When the gas-phase reaction SeF → Se + F is calculated with a collision-limit estimate on CCSD(T)//PBE0-D3(BJ) (remark: not checked against measurements), the upper bound on log10(k∞/s⁻¹) at 200 °C is -19.9, the upper bound on log10(k∞/s⁻¹) at 300 °C is -13.7 and the upper bound on log10(k∞/s⁻¹) at 400 °C is -9.4.
When H in place of one Ti atom 1.0 Å below the Si-terminated C54-TiSi2(111) surface (axes a < b < c, H sits at the side of the vacancy, whose formation is included) is calculated with rev-vdW-DF2 (remark: this method missed its lab check on pure metals; the clean surface is partly reconstructed), the substitution energy (H taken from gaseous ½ H2, Ti returned to solid Ti) is 2.40 eV and the segregation energy relative to the equivalent site 4.7 Å below the surface (negative if this site is favored) is -1.49 eV.